* tetragonal FeIr4In3 (P4/mmm, No. 123), -2.4% biaxial strain in the (001) plane: PBEsol N(E) within ~0.2 eV of EF 0.573 states/eV per atom, electron spin polarization in an energy window around EF -11.12 %, largest local spin magnetic moment μ_spin 3.054 Bohr magnetons, orbital moment m_orb of the most strongly magnetic element 0.151 Bohr magnetons, ΔE vs. the undeformed cell 12.18 meV atom⁻¹, average in-plane stress (tensile positive) -4.735 GPa
* CdZn2BiSb (P-3m1): AM05 N(E) within ~0.2 eV of EF 0.335 states/eV per atom
* zincblende CoN, +2% biaxial strain in the (110) plane, other dimensions held: PBEsol N(E) within ~0.2 eV of EF 0.750 states/eV per atom, Fermi velocity averaged over the Fermi surface 4.828 10⁵ m/s, ΔE vs. the undeformed cell 12.09 meV atom⁻¹, average in-plane stress (tensile positive) 10.92 GPa
* rhombohedral Cd2Sn2ZnSe5 (R3m, No. 160), at 3 GPa: HSE06 N(E) within ~0.2 eV of EF 0.053 states/eV per atom
* tetragonal UFeAs2 (P4/nmm, No. 129), +1% uniaxial strain along [100]: PBEsol+SOC N(E) within ~0.2 eV of EF 1.457 states/eV per atom, largest local spin magnetic moment μ_spin 0.153 Bohr magnetons, largest absolute orbital contribution to an atom's magnetic moment 0.210 Bohr magnetons
* monoclinic ZrNb2WC4 (C2/m, No. 12): vdW-DF-cx N(E) within ~0.2 eV of EF 0.398 states/eV per atom
* VHg5Ag2 (I4/mmm): PBEsol N(E) within ~0.2 eV of EF 0.491 states/eV per atom, electron spin polarization in an energy window around EF 14.54 %, GH 20.15 GPa, Hill Young's modulus EH 56.22 GPa, C11 105.6 GPa, C12 79.93 GPa
* Ta7Mo (I4/mmm), +1% biaxial strain in the (001) plane: LDA N(E) within ~0.2 eV of EF 1.220 states/eV per atom
* rhombohedral GaCoF6 (R-3, No. 148), at 10 GPa: MS0 N(E) within ~0.2 eV of EF 0.588 states/eV per atom, electron spin polarization in an energy window around EF -99.98 %, largest local spin magnetic moment μ_spin 3.229 Bohr magnetons
* trigonal Ta2NbSiC4 (P3m1, No. 156): MS-B86bl N(E) within ~0.2 eV of EF 0.464 states/eV per atom
* NiGe (C2/m): BEEF-vdW N(E) within ~0.2 eV of EF 0.389 states/eV per atom
* tetragonal Y2MnPt4As3 (P-4m2, No. 115): PBEsol N(E) within ~0.2 eV of EF 0.612 states/eV per atom, electron spin polarization in an energy window around EF 18.38 %, largest local spin magnetic moment μ_spin 3.707 Bohr magnetons
* trigonal Pt3Pd2Cu (P-3m1, No. 164): r²SCAN N(E) within ~0.2 eV of EF 1.451 states/eV per atom
* hexagonal LaYNi4Ga2 (P-6m2, No. 187), +1.2% biaxial strain in the (0001) plane: r²SCAN N(E) within ~0.2 eV of EF 0.601 states/eV per atom, ΔE vs. the undeformed cell 3.088 meV atom⁻¹, average in-plane stress (tensile positive) 2.338 GPa
* trigonal Mn2N (P-31m, No. 162): PBEsol N(E) within ~0.2 eV of EF 0.928 states/eV per atom, electron spin polarization in an energy window around EF 4.10 %, GH 111.1 GPa, Hill Young's modulus EH 286.4 GPa, C11 343.3 GPa, C12 143.4 GPa
* hexagonal PuAu5 (P6/mmm, No. 191): r²SCAN N(E) within ~0.2 eV of EF 0.984 states/eV per atom, electron spin polarization in an energy window around EF 63.65 %, largest local spin magnetic moment μ_spin 5.311 Bohr magnetons
* hexagonal FeIrAs (P-62m, No. 189): PBEsol+SOC N(E) within ~0.2 eV of EF 0.566 states/eV per atom, largest local spin magnetic moment μ_spin 2.303 Bohr magnetons, largest absolute orbital contribution to an atom's magnetic moment 0.017 Bohr magnetons
* tetragonal SmMn2Sn2 (I4/mmm, No. 139): HSE06 N(E) within ~0.2 eV of EF 0.177 states/eV per atom, electron spin polarization in an energy window around EF 20.87 %, largest local spin magnetic moment μ_spin 5.962 Bohr magnetons
* tetragonal Y2BiO2 (I4/mmm, No. 139), at 5 GPa: PBEsol N(E) within ~0.2 eV of EF 0.117 states/eV per atom
* tetragonal Mg3Y4Ag (P4/mmm, No. 123), -1.5% biaxial strain in the (110) plane: PBEsol N(E) within ~0.2 eV of EF 1.035 states/eV per atom, ΔE vs. the undeformed cell 3.991 meV atom⁻¹, average in-plane stress (tensile positive) -1.677 GPa
* trigonal LiHf2Cl6 (P-31m, No. 162), at 1 GPa: revTPSS N(E) within ~0.2 eV of EF 0.768 states/eV per atom
* monoclinic InNbS3 (P2_1/m, No. 11): HSE06+D3(BJ) N(E) within ~0.2 eV of EF 0.139 states/eV per atom
* FeCo7 (Cmmm): r²SCAN N(E) within ~0.2 eV of EF 0.599 states/eV per atom, electron spin polarization in an energy window around EF -57.34 %, largest local spin magnetic moment μ_spin 2.898 Bohr magnetons, ΔE (vs. Fm-3m phase) 2.25 meV atom⁻¹
* monoclinic RuIrCu3Al5 (Cm, No. 8): BEEF-vdW N(E) within ~0.2 eV of EF 0.323 states/eV per atom